Computed values

Q: What does HSE06 hybrid DFT give for gallium(III) sulfide (Ga2S3) (Cmc2_1, no. 36)?
A: The calculated least direct gap is 3.37 eV.
In experiments on Ga2S3 (Cc), the band gap is 2.8 eV.

Task: estimate the r2SCAN meta-GGA result for orthorhombic lithium magnesium nitride.
Answer: hole mass in the heaviest direction 4.85 mₑ, holes' distance to the next band at their edge 0.08 eV, electrons' least distance to the next band, among the states near their edge 0.00 eV and holes' least distance to the next band, among the states near their edge 0.00 eV

Q: What does r²SCAN+rVV10 give for lead(II) sulfide (PbS) (Pnma, no. 62)?
A: The magnetic moment is 0.00 μB/atom.

Task: estimate the r2SCAN meta-GGA result for La2MgZrO6 (R-3).
Answer: magnetic moment 0.00 μB/atom

Q: What does r²SCAN with independent particles and HSE06's gap, where absorption reaches 1 per μm give for CaC4O4 (C2/m) (gap: HSE06, wavelength: 589, thickness: 500) (remark: by direct transitions alone, 0.18 eV above the indirect gap)?
A: The photon energy at which absorption reaches 1 per μm is 3.92 eV.

Q: What does r2SCAN meta-GGA give for ThRu3C (Pm-3m, no. 221)?
A: The spin polarisation of the current, negative for the minority spin is 0.0 %.

Q: What does G0W0 from r²SCAN (with r²SCAN's spin-orbit coupling added) give for CaGa2AsH2 (P1)?
A: The calculated least direct gap by G0W0 with spin-orbit coupling is 1.66 eV and the calculated excess of the least direct gap over the band gap by G0W0 with spin-orbit coupling is 0.00 eV.

Q: What does optB86b-vdW give for BaRuP (P4/nmm)?
A: The magnetic moment is 0.00 μB/atom.

Q: What does r2SCAN meta-GGA give for KYO2 (Fd-3m)?
A: The volume is 15.7 Å³/atom.

Task: estimate the r²SCAN+rVV10 result for LaRh3Ga2 (P6/mmm).
Answer: formation energy -0.87 eV/atom

Task: estimate the the Bethe-Salpeter equation (on r²SCAN's bands, from G0W0's gap) result for Na3AsO2S2 (Cm) (gap: G0W0).
Answer: calculated photon energy of the first bright exciton (counted from G0W0's gap) 4.82 eV

Task: estimate the PET-MAD, anharmonic (SCPH), static frequency at 300 K, on a structure that the potential relaxed and DFT didn't result for boron phosphate (BPO4) (I-4, no. 82) (temperature: 300).
Answer: static frequency of the lowest optical mode at Γ at 300 K by SCPH in a learned potential 229 cm⁻¹

Q: What does r2SCAN meta-GGA give for yttrium bismuthide (YBi) (P6_3/mmc, no. 194)?
A: The density is 7.70 g/cm³, the energy above competing phases is 28 meV/atom and the states at Fermi level is 0.11 per eV per atom.

Task: estimate the r2SCAN meta-GGA result for CuNbBr3Cl3 (R3, no. 146).
Answer: formation energy -1.07 eV/atom

Task: estimate the DFT (PBEsol) result for Zr2Nb2MoAl (Cmcm, no. 63).
Answer: density 7.36 g/cm³ and states at Fermi level 1.10 per eV per atom

Q: What does r2SCAN meta-GGA give for Dy4Rh3Pd2Bi4 (P-43m, no. 215)?
A: The density is 11.17 g/cm³ and the states at Fermi level is 0.684 per eV per atom.

Q: What does r²SCAN+rVV10 give for Hg3O (P-1, no. 2) (spin-paired calculation)?
A: The calculated band gap is 0.00 eV.

Q: What does HSE06 hybrid DFT give for NaLu(SeO4)2 (C2/m, no. 12)?
A: The volume is 15.7 Å³/atom.

Task: estimate the HSE06+D3 result for molybdenum sulfide selenide (MoSeS) (P-3m1, no. 164).
Answer: volume 17.7 Å³/atom

Task: estimate the r²SCAN+rVV10 result for RbNaSnO3 (C2/c, no. 15).
Answer: density 4.77 g/cm³, energy above competing phases 42 meV/atom and cohesive energy 4.19 eV/atom

Q: What does r2SCAN meta-GGA give for LaBiS (P4/nmm, no. 129)?
A: The formation energy is -1.71 eV/atom.

Task: estimate the r²SCAN, from the Fermi surface result for Nb4TcTe4 (I4/m, no. 87).
Answer: mean plasma frequency 1.66 eV

Task: estimate the r2SCAN meta-GGA result for Sr2Cu2I (R-3m, no. 166).
Answer: density 4.90 g/cm³, cohesive energy 3.20 eV/atom and states at Fermi level 0.46 per eV per atom

Q: What does r2SCAN meta-GGA give for CuGaGe2P4 (I-4, no. 82)?
A: The formation energy is -0.25 eV/atom.

Task: estimate the r²SCAN+rVV10 result for Tl2ICl (P4/mmm, no. 123).
Answer: volume 31.8 Å³/atom

Q: What does r2SCAN meta-GGA give for Ca2Rh5B4 (Fmmm, no. 69)?
A: The share of sunlight that a flat surface absorbs is 48 %, the plasmonic quality −ε1/ε2 at 800 nm is 0.00, the reflectance at 800 nm is 55 %, the transmittance of daylight through a film 10 nm thick is 28 % and the contrast of the reflectance between polarisations at 800 nm is 3 points.

Task: estimate the r²SCAN+rVV10 result for SnTaSe2 (P-6m2, no. 187).
Answer: density 8.17 g/cm³, energy above competing phases 5 meV/atom, cohesive energy 5.00 eV/atom and states at Fermi level 0.30 per eV per atom

Q: What does evGW0 from r²SCAN give for BaGaSbO (Pmn2_1, no. 31)?
A: The least direct gap by evGW0 is 1.93 eV.

Task: estimate the r2SCAN meta-GGA result for NiRhP (P-62m, no. 189).
Answer: formation energy -0.64 eV/atom

Q: What does HSE06 hybrid DFT give for InAl2N3 (Cmc2_1, no. 36)?
A: The calculated band gap is 3.55 eV.

Task: estimate the r2SCAN meta-GGA result for SrAuSi3 (I4mm, no. 107).
Answer: share of sunlight that a flat surface absorbs 44 %, plasmonic quality −ε1/ε2 at 300 nm 0.43, reflectance at 300 nm 57 % and transmittance of daylight through a film 10 nm thick 20 %

Task: estimate the r²SCAN+rVV10 result for NiGeSi2 (P-3m1).
Answer: highest plasma frequency of any direction 3.70 eV and difference between the highest and the lowest plasma frequency 2.99 eV